| Formula | System | Method | Remark | log10 of the stability constant at 25 °C |
|---|---|---|---|---|
| ligand exchange [In(C2H4NO2)(H2O)4]²⁺ + C2H4NO2⁻ ⇄ [In(C2H4NO2)2(H2O)2]⁺ + 2 H2O in aqueous medium | ligand, in any protonation state: glycinate | ωB97M-V/C-PCM//B3LYP-D4 with no outer waters | the same calculation in ωB97M-V/SMD missed its lab check | 24.0 |
| the aqueous equilibrium [In(NH3)(H2O)5]³⁺ + NH3 ⇌ [In(NH3)2(H2O)4]³⁺ + H2O | - | DLPNO-CCSD(T)/CBS//B3LYP-D4 plus ωB97M-V/SMD solvation with no outer waters | the same calculation in ωB97M-V/SMD missed its lab check; the method's mean absolute error on like measurements is 9.5 log units | 6.2 |
| the aqueous equilibrium [Bi(H2O)8]³⁺ + C2H8N2 ⇌ [Bi(C2H8N2)(H2O)5]³⁺ + 3 H2O | ligand, in any protonation state: ethylenediamine | r²SCAN-D4/SMD//B3LYP-D4 with no outer waters | the same calculation in ωB97M-V/SMD missed its lab check; the method's mean absolute error on like measurements is 8.8 log units | 13.1 |
| aqueous equilibrium [Al(H2O)6]³⁺ + P2O7⁴⁻ ⇌ [Al(HP2O7)(OH)(H2O)3]⁻ + 2 H2O | ligand, in any protonation state: pyrophosphate | r²SCAN-D4/SMD//B3LYP-D4 with no outer waters | the same calculation in ωB97M-V/SMD missed its lab check; the method's mean absolute error on like measurements is 8.8 log units | 47.4 |